CsRbAuH3 in P63/mmc / r²SCAN / electron DOS effective mass: 1.6 mₑ / effective density of states in the conduction band at room temperature: 4.9e+19 cm^-3 / energy distance from the lowest conduction band to the next: 0.15 eV / mh: 1.2 mₑ / m*_DOS,h: 1.7 mₑ / 300 K effective density of valence-band states NV: 5.7e+19 cm^-3